Calculated properties

Bi1 Cu2 I5 [No. 87]
functional: r2SCAN+rVV10
energy of formation: -0.3 eV per atom

As1 Fe2 O5 [No. 141]
functional: r2SCAN
energy of formation: -1.5 eV per atom

Al2 Pd1 S4 [No. 136]
functional: r2SCAN+rVV10
energy of formation: -1.0 eV per atom

Te1 Ti3 [No. 140]
functional: r2SCAN
energy of formation: -0.4 eV per atom

Ca2 Fe3 O9 Y2 [No. 1]
functional: r2SCAN
energy of formation: -2.6 eV per atom

Re4 Si2 Zr1 [No. 65]
functional: r2SCAN
energy of formation: -0.4 eV per atom

Li1 N3 [No. 12]
functional: r2SCAN
energy of formation: -0.2 eV per atom
observed: formation enthalpy = 10.8 kJ/mol (298 K)

Co1 Hf1 Sn1 [No. 216]
functional: r2SCAN
energy of formation: -0.4 eV per atom

F7 Li1 V2 [No. 15]
functional: r2SCAN+rVV10
energy of formation: -3.3 eV per atom

F6 K1 Mn1 Mo1 [No. 47]
functional: r2SCAN+U
energy of formation: -2.9 eV per atom

Hf1 Mg2 O4 [No. 74]
functional: r2SCAN
energy of formation: -3.3 eV per atom

BeGeAs2 [I-42d]
functional: r2SCANh
energy of formation: -0.3 eV per atom

Ca1 Li1 Pt1 Sb1 [No. 216]
functional: PBE
energy of formation: -0.5 eV per atom

zircon-type ScVO<sub>4</sub> [No. 141]
functional: r2SCAN+rVV10
energy of formation: -3.2 eV per atom

Cs8LaFe [P-3m1]
functional: r2SCAN
energy of formation: 0.2 eV per atom

Cl2 Gd2 N1 [No. 164]
functional: r2SCAN+rVV10
energy of formation: -2.2 eV per atom